We ran LAK with a full core hole on r2SCAN geometries on an O atom (neighbours Ga at 1.95 Å (which has 3 O), Ga at 1.96 Å (5 O), In at 2.06 Å (4 O); 2.37 Å from the defect) at an O vacancy (charge 0; the missing O was bonded to 2 In, 1 Ga and 1 Zn; nearest metals Ga at 1.4 Å, In at 2.0 Å, Zn at 2.5 Å, In at 2.7 Å and Zn at 3.2 Å) in amorphous-phase InGaZnO4 (1 eV broadening, energy scale calibrated to ZnO's measured peak) (remark: not checked against measurements; a learned potential made the glass) and found that its O K-edge absorption cross section at the 1st of 3 peaks is 0.88 Mb, its σ_abs at O K-edge peak 2 of 3 is 0.88 Mb and its O K-edge XAS peak height (absolute cross section, 3rd of 3 peaks) is 0.50 Mb.
When a vacuum-separated HfO2 (010) slab containing 6 cation layers and constructed from the monoclinic structure (space group P21/c) (with 4 H2O taken up on each face per 26 Å² cell) is calculated with r2SCAN+rVV10 (remark: not checked against measurements), the relative energy ΔE taking the bulk m-phase (P21/c) and isolated H2O at 0 K as zero is -298.2 meV per cation.
When the reaction [CH3S]* + Hf(NMe2)4 → NMe2* + [CH3S]Hf(NMe2)3 (Hf(NMe2)4 = tetrakis(dimethylamido)hafnium) at a full inhibitor layer of methanethiol (bound by MeSH → CH3S* + ½ H2; 6.3 per nm²), less one molecule per cell, on bare Ru(0001) (1.57 nm² cell) is calculated with r2SCAN+rVV10 (remark: not checked against measurements), the overall energy change of reaction from isolated reactants to isolated products is 1.55 eV.
When the loss of one Cl atom from adsorbed MoCl2 to the Mo(321) surface, leaving MoCl* and Cl* is calculated with rev-vdW-DF2 (remark: this method puts whole depositions too far uphill), the energy of reaction with all species adsorbed separately is -0.35 eV.